* monoclinic AgPCO (P21/m, #11): rVV10 formation energy -0.19 eV per atom